1. gas-phase reaction MoOF4 + HOSiH2OSiH2OH → MoO(OSiH2OSiH2OH)F3 + HF, second reactant: a molecular model of a pair of neighbouring silanols; surface modeled: silica: CCSD(T)//ωB97X-D3(BJ) (remark: not checked against measurements; the new group bends back onto the metal, which a surface may not allow) enthalpy change of the reaction at 298 K -56.0 kJ/mol
2. diamond-cubic Ge (space group Fd-3m), chromium in an interstitial position: DD-RSH-CAM (remark: a lower state may be missing; a further charge may be stable; this method missed its lab check) max. stable charge state q 1 e, minimum stable charge state 0.00 e
3. amorphous In-Zn-O with In:Zn = 1:3, Zn atom (neighbours O at 1.89, 1.99, 2.00 and 2.02 Å; nearest metal Zn at 2.61 Å; 3.93 Å from the defect) at interstitial H (charge +1; as a hydroxyl; nearest metals Zn at 2.5 Å, In at 2.6 Å, Zn at 2.6 Å, Zn at 2.6 Å and Zn at 2.6 Å): DFT-r2SCAN (remark: not checked against measurements; a learned potential made the glass; without the cell's charged background, about 0.2 eV higher per unit of positive charge; with the core hole its sign may differ) initial-state Zn 1s binding energy relative to the average for zinc in the defect-free film 0.16 eV, change in the atom's initial-state Zn 1s binding energy on introducing the defect 0.24 eV
4. an isolated pair of neutral Ga and Ru atoms, lowest electronic state found, relative to the separate atoms: scalar-relativistic CCSD(T) (remark: not checked against measurements; less sure, as one determinant describes the pair poorly) interaction energy at a separation of 1.2 Å 57.67 eV
5. the reaction Ru(tmm)(CO)3* → Ru(CH2C(CH)CH2)(CO)3* + H* on Al-terminated RuAl(100), tmm: trimethylenemethane: RPBE//rev-vdW-DF2 forward activation barrier from the adsorbed reactant 1.46 eV, transition-state energy referenced to the vapour-phase reactant 1.20 eV
6. amorphous In-Zn-O with In:Zn = 5:1, O atom (bonded to 3 In; 2.78 Å from the defect) at an O vacancy holding one H (charge +1; as H on metal; the missing O was bonded to 4 In; nearest metals In at 2.0 Å, In at 2.2 Å, In at 2.8 Å, In at 3.0 Å and In at 3.6 Å): DFT-r2SCAN (remark: not checked against measurements; a learned potential made the glass; without the cell's charged background, about 0.2 eV higher per unit of positive charge; with the core hole its sign may differ) initial-state O 1s binding energy relative to the average for oxygen in the defect-free film -0.21 eV, change in the atom's initial-state O 1s binding energy on introducing the defect 0.24 eV
7. gaseous MoCl4(NMe2), name: tetrachloro(dimethylamido)molybdenum: binary-encounter-Bethe (BEB) theory on Hartree-Fock orbitals with an ωB97M-V threshold (remark: not checked against measurements; Hartree-Fock's electronic state may differ from DFT's) total electron impact ionisation cross-section at 10 eV 0.221 Å², total electron impact ionisation cross-section at 12 eV 0.764 Å², total electron impact ionisation cross-section at 15 eV 3.21 Å², total electron impact ionisation cross-section at 20 eV 8.53 Å², total electron impact ionisation cross-section at 30 eV 16.0 Å², total electron impact ionisation cross-section at 50 eV 22.3 Å²
8. L12 In3Y: r2SCAN with spin–orbit coupling (remark: not checked against measurements) (ħω_p)² 41.8 eV²
9. R-type WSe2 homobilayer with AbA AbA stacking, at +2% biaxial strain, sites lettered from the bottom, anions in capitals: HSE06-D3(BJ) on r2SCAN+rVV10 geometries (remark: not checked against measurements; sensitive to the layer spacing, which this method didn't relax) relative stacking energy (AbA BcB set to zero) 146.17 meV per unit cell
10. Hf0.5Zr0.5O2 (polar orthorhombic Pca2₁) doped with Gd on 6.25% of the cation sublattice and charge-balanced by vacancies on 1.56% of O sites, clamped to the polar phase's (111) plane at +2% biaxial strain, in its own lowest orientation, one quasi-random Hf15Zr15Gd2O63 cell: r2SCAN+rVV10 (remark: not checked against measurements) energy difference from the polar Pca2_1 film, E − E_film(Pca2_1) 0.0 meV per formula unit
11. Si0.5Ge0.5(100)-(2×1), with one H on each dimer atom, C atom (in CH3; bonded to 3 H, and to Si of the surface; one of 2 alike) of reacted InMe3 (split into CH3In (on Ge) and 2 × CH3 (on Si)), coverage 0.82 per nm²: PBEsol ΔSCF on r2SCAN+rVV10 geometries (remark: its lab check passed, but had no case like this; one random arrangement of the alloy; other products may be lower) C 1s BE (vs. E_vac of the adsorbate-free surface, one-point calibration to experiment) 289.01 eV
12. InGaZnO4 (R3m) with Ge on 6.25% of the In sites (7.7×10²⁰ cm⁻³), crystal with Ga and Zn in separate layers, periodic array of neutral dopants, at the undoped r2SCAN lattice, no spin-orbit coupling: TASK on r2SCAN geometries (remark: the same calculation in HSE06 missed its lab check) Fermi level position above the VBM 3.447 eV, increase in the optical gap ΔE_g,opt 0.779 eV, conduction-electron optical mass m_opt 0.407 m₀, bare free-carrier plasmon energy 1.61 eV
13. BN (space group F-43m), Li interstitial at the (111) intrinsic stacking fault, charge +1: DFT-r2SCAN (remark: not checked against measurements) minimum segregation energy over sites in the planar fault, for the side of the polar fault on which the defect has the lower energy, negative if bound to the fault -0.657 eV
14. Ga2O3 (amorphous), Ga atom (bonded to 4 O; 3.60 Å from the defect) at an O vacancy (charge 0; the missing O was bonded to 3 Ga; nearest metals Ga at 1.5 Å, Ga at 1.6 Å, Ga at 2.5 Å, Ga at 3.3 Å and Ga at 3.3 Å): DFT-r2SCAN (remark: not checked against measurements; a learned potential made the glass; with the core hole its sign may differ) initial-state Ga 1s binding energy relative to the average for gallium in the defect-free film 0.10 eV, change in the atom's initial-state Ga 1s binding energy on introducing the defect -0.11 eV
15. gas-phase dissociative ionization e⁻ + GaMe2(SiCl3) → GaMe(SiCl3)⁺ + CH3 + 2 e⁻: PBE0-D3(BJ)//ωB97X-D3(BJ) (remark: not checked against measurements) thermodynamic threshold energy at 0 K 9.53 eV
16. wurtzite GaN (space group P63mc), Sn on Ga's site next to a vacancy of Ga, net spin 2 μB at charge 0 and 1 μB at charge -1: HISS ΔQ (0/-1) 1.76 amu^½ Å, ΔR_max between charge states 0 and -1 0.11 Å
17. GaAs (F-43m) at a substitutional C doping level of 6.9×10²⁰ cm⁻³ (Ga-site dopant fraction x = 3.12%), periodic array of neutral dopants, at the undoped r2SCAN lattice: DFT-r2SCAN (remark: not checked against measurements) theoretical band gap change due to dopant-induced lattice strain alone 0.101 eV
18. Si(100)-p(2×2) (clean, buckled dimers), Cl atom (bonded to Si of the surface; one of 2 alike) of reacted ZrCl4 (split into Cl2Zr (on Si) and 2 × Cl (on Si)), coverage 0.85 per nm²: r2SCAN+rVV10 (remark: other products may be lower) Cl–Si bond length to the surface 2.07 Å, vertical offset Δz from the highest non-H atom of the pre-adsorption surface 1.6 Å
19. α-Al11La3, r2SCAN structure, axes a < b < c: HSE06 + Boltzmann transport with a constant mean free path (remark: not checked against measurements) three-axis average of the transverse orbital MR at a field-mean free path product of 100 T nm 6.7 %, three-axis average of the transverse orbital MR at a field-mean free path product of 1000 T nm 110 %, longitudinal orbital MR ratio [ρ(B) − ρ(0)]/ρ(0) at Bℓ = 100 T nm, three-axis mean 3.6 %, longitudinal orbital MR ratio [ρ(B) − ρ(0)]/ρ(0) at Bℓ = 1000 T nm, three-axis mean 38 %
20. bare tungsten(110), benzenethiol adsorbed, 1.13 nm² cell: rev-vdW-DF2//r2SCAN+rVV10 (remark: this method missed its lab check on desorption) adsorption energy for molecular (undissociated) adsorption, negative if favorable -3.34 eV
21. wurtzite Al0.67Sc0.33N in which Zn replaces 18.8% of the cations and 6.25% of the N sites are left vacant for charge compensation, stress-free, one quasi-random Al23Sc16Zn9N45 cell: DFT-PBEsol stiffened longitudinal acoustic velocity along c 7.11 km s⁻¹
22. Zn (space group P63/mmc), CTB on (10-11), after sliding sideways from the ideal structure: DFT-r2SCAN (remark: not checked against measurements) fault energy per unit area 198 mJ/m²
23. gas-phase dissociative electron attachment e⁻ + SnF4(SMe2) → SnF3(SMe2) + F⁻: PBE0-D3(BJ)//ωB97X-D3(BJ) (remark: not checked against measurements) thermodynamic threshold energy at 0 K 1.28 eV
24. amorphous InGaZnO4 of low density (5.53 g/cm³), O atom (bonded to 3 In and 1 Ga; 2.75 Å from the defect) at an O vacancy holding one H (charge +1; as H on metal; the missing O was bonded to 2 In, 1 Ga and 1 Zn; nearest metals Ga at 1.8 Å, In at 2.2 Å, In at 2.6 Å, Zn at 3.6 Å and Zn at 3.7 Å): LAK on r2SCAN geometries (remark: such values missed their lab check; a learned potential made the glass; includes a lasting rearrangement of the glass) nuclear quadrupole coupling constant C_Q of ¹⁷O -2.43 MHz
25. bare Ru(0001), reaction RuO4 → RuO3* + O*, 1.01 nm² cell: r2SCAN+rVV10 (remark: not checked against measurements; other bonds change too; the path was followed in a higher electronic state) energy change from isolated reactants to adsorbed products, surface annealed -5.64 eV
26. C40 MoSi2, silicon-site tin, with the pure elements as reservoirs: r2SCAN with HSE06 band edges (remark: an unsure finite-size correction; not checked against measurements) formation energy ΔE_f with the Fermi level at the center of the bandgap 2.21 eV, ground-state defect charge for E_F − E_V = E_g/2 0.00 e
27. the gas-phase dissociative ionization e⁻ + AlBrI2 → AlI2 + Br⁺ + 2 e⁻: ωB97M-V//ωB97X-D3(BJ) (remark: not checked against measurements) thermodynamic threshold energy at 0 K 15.81 eV
28. short-circuited metal-insulator-metal stack (metal: Pd(111), insulator: wurtzite AlN(0001)), 8 cation planes thick, fcc Pd strained to fit the film, abrupt single-domain model: PBEsol in Quantum ESPRESSO on r2SCAN+rVV10 geometries (remark: not checked against measurements) out-of-plane electric field in the film (negative when opposite to the polarization) -2.0 MV/cm
29. NiAl (space group Pm-3m), free-standing 0.72 nm thick (100) film, 5 atomic layers, both faces Al-terminated, with 6.1 Cl atoms/nm² adsorbed in an ordered layer on the top face: PBEsol on rescaled r2SCAN geometries (remark: this method missed its lab check on elements' work functions) WF (avg. of top and bottom faces) 4.70 eV
30. initially clean Mo(100) after adsorption of 10.1 Cl atoms per nm², reaction HCl(g) → Cl(surface) + 1/2 H2(g), 0.79 nm² cell: r2SCAN+rVV10 (remark: this method missed its lab check; r2SCAN+rVV10's magnetism here may be an artefact) mean energy change of the reaction on going from zero to this coverage -2.09 eV
31. a-MoO3 with 4.1 OH/nm² (Mo native oxide model), reaction O-H* + Mo(cht)(CO)3 → O-Mo(CO)3(cht·H)* (Mo(cht)(CO)3 = tricarbonyl(cycloheptatriene)molybdenum), 1.46 nm² cell: rev-vdW-DF2//r2SCAN+rVV10 (remark: r2SCAN+rVV10 missed its lab check on barriers; an electron probably moves on adsorption; its electronic state is in doubt; one patch of a glass that a learned potential made) energy barrier with respect to the adsorbed state 2.06 eV
32. GaN in the flat-layer P6_3/mmc-type hexagonal structure (planarity imposed), cation sites 18.8% occupied by Si and 6.25% vacant for charge neutrality, stress-free, one quasi-random Ga36Si9N48 cell: r2SCAN+rVV10 (remark: not checked against measurements) lattice parameter a 3.232 Å, unit-cell dimension along the c axis 4.687 Å